DFT results

With HSE, we obtain for a neutral yttrium vacancy in Mg3Y3AgCuZn (#174) (supercell size: 27 atoms) a density of states within about 0.4 eV of the Fermi level of 0.673 states/eV per atom.

Calculations on TaPt2S2Se4 (#8) with optB88-vdW yield a density of states within about 0.4 eV of the Fermi level of 0.383 states/eV per atom.

With HSE12s, we obtain for neutral tantalum on the molybdenum site in Ta7Mo (#10) (supercell size: 32 atoms) a density of states within about 0.4 eV of the Fermi level of 1.011 states/eV per atom.

With GGA-PBEsol, we obtain for MnFe4B2P (Fmmm) a density of states within about 0.4 eV of the Fermi level of 0.870 states/eV per atom, a spin polarisation near the Fermi level of -21.71 % and a largest spin moment on one atom of 1.927 μB.

Calculations on Pt4Pd3Al (#12) with HSE yield a density of states within about 0.4 eV of the Fermi level of 0.707 states/eV per atom.

Calculations on a neutral Pt vacancy (next to 2 Al, 2 Mo, 2 Nb and 6 Pt) in NbMo2Pt4Al4 (Cm) (33-atom cell) with vdW-DF3-opt1 (remark: doubtful: the average over energy may be far from the value at the Fermi level itself, and can even change the other way) yield a density of states within about 0.4 eV of the Fermi level of 0.683 states/eV per atom.

With DFT-LDA, we obtain for Zr3FeN (#63) a density of states within about 0.4 eV of the Fermi level of 0.814 states/eV per atom.

Calculations on a neutral rhodium vacancy (site 3 of 3) in Sc6Rh5Ge (#71) (supercell size: 24 atoms) with GGA-PBEsol yield a density of states within about 0.4 eV of the Fermi level of 0.556 states/eV per atom.

With GGA-PBEsol, we obtain for UFe6Ge6 (#191) a density of states within about 0.4 eV of the Fermi level of 1.281 states/eV per atom and a largest spin moment on one atom of 1.403 μB.

With r²SCAN, we obtain for Ag substituting for Ir in NbRuIr2 (P4/mmm) (1 in 16) a density of states within about 0.4 eV of the Fermi level of 0.649 states/eV per atom.

Calculations on Nb8Sn (#139) with r²SCAN yield a density of states within about 0.4 eV of the Fermi level of 1.016 states/eV per atom.

Calculations on a germanium-on-gallium substitution in Mn2Ir2Co2GaSi (#115) (1 out of 4) with r²SCAN yield a density of states within about 0.4 eV of the Fermi level of 0.349 states/eV per atom, a spin polarisation near the Fermi level of 61.51 %, a net spin moment of the cell of 37.4 μB and a largest spin moment on one atom of 3.542 μB.

Calculations on AlB2-type ZrB2 (P6/mmm) with GGA-PBEsol yield a density of states within about 0.4 eV of the Fermi level of 0.102 states/eV per atom.

With SG4, we obtain for a neutral Ba-on-Sr antisite in Ba2SrCa (F-43m) (32-atom cell) a density of states within about 0.4 eV of the Fermi level of 1.414 states/eV per atom.

Calculations on TaPt6Al (P4/mmm) with AM05 yield a density of states within about 0.4 eV of the Fermi level of 0.303 states/eV per atom.

With rev-vdW-DF2, we obtain for a neutral Ga vacancy in LaPdGaN (P4/nmm) (32-atom cell) a density of states within about 0.4 eV of the Fermi level of 0.320 states/eV per atom.

Calculations on ZrNiSi (Pnma) with AM05 yield a density of states within about 0.4 eV of the Fermi level of 0.491 states/eV per atom.

Calculations on a gallium-on-aluminum substitution in La4AgZn2Al (#166) (1 out of 4) with SOGGA yield a density of states within about 0.4 eV of the Fermi level of 0.959 states/eV per atom.

With GAM, we obtain for Sc2Ti2N3 (#2) a density of states within about 0.4 eV of the Fermi level of 0.407 states/eV per atom.

Calculations on the neutral hydrogen interstitial in Cu6InO8Cl (#225) (supercell size: 32 atoms) with r²SCAN yield a density of states within about 0.4 eV of the Fermi level of 0.436 states/eV per atom.

Calculations on Ti2WMn3 (#123) with AM05 yield a density of states within about 0.4 eV of the Fermi level of 0.693 states/eV per atom, a spin polarisation near the Fermi level of -21.14 % and a largest spin moment on one atom of 0.718 μB.

Calculations on a neutral vanadium vacancy in Zr2Ti2VC5 (#166) (supercell size: 40 atoms) with LAK yield a density of states within about 0.4 eV of the Fermi level of 0.248 states/eV per atom.

Calculations on neutral palladium on the tin site in a sheet of Pd5SnTe2 (supercell size: 32 atoms) with r2SCAN+D3(BJ) yield a density of states within about 0.4 eV of the Fermi level of 0.523 states/eV per atom.

Calculations on a lead-on-tin substitution in AgCu4Sn (#216) (1 out of 4) with DFT-LDA yield a density of states within about 0.4 eV of the Fermi level of 0.369 states/eV per atom.